Calculations on the reaction Si2H6(g) + H* → SiH3* + SiH4(g) (exchange with a surface group; the molecule's Si atom gives one of its own H atoms to the leaving group, and takes the surface's) at a surface Si atom on H-covered Si(001)-2×1, strained by +1.5% in its plane (2.44 nm² cell) with transition-state theory on RPBE//r²SCAN+rVV10 (remark: not checked against measurements) yield a log10 r (r in s⁻¹ per free site), from the gas phase at 1 Torr and 400 °C of -12.7, a log10 r (r in s⁻¹ per free site), from the gas phase at 1 Torr and 600 °C of -9.1, a log10 r (r in s⁻¹ per free site), from the gas phase at 1 Torr and 800 °C of -6.9 and a log10 r (r in s⁻¹ per free site), from the gas phase at 1 Torr and 1000 °C of -5.3. With transition-state theory on r²SCAN+rVV10, we obtain for the etch step (*NH)2(*O)SiF + H2O(g) → (*NH)(*O)SiF(OH) + *NH2 (H2O breaking the Si-N back bond; NH in place of two of the site's O neighbours) on α-cristobalite SiO2(101) with 4.9 single silanols per nm² (1.63 nm² cell) (remark: this method missed its lab check on barriers) a log10 r (r in s⁻¹ per free site) from the gas phase at 1 Torr, 25 °C of -10.5, a log10 r (r in s⁻¹ per free site) from the gas phase at 1 Torr, 250 °C of -5.3, a log10 r (r in s⁻¹ per free site) from the gas phase at 1 Torr, 600 °C of -2.4, a log10 of the unimolecular rate constant in s⁻¹ at 25 °C, adsorbed state to transition state of -9.9, a log10 of the unimolecular rate constant in s⁻¹ at 250 °C, adsorbed state to transition state of -0.5 and a log10 of the unimolecular rate constant in s⁻¹ at 600 °C, adsorbed state to transition state of 4.5.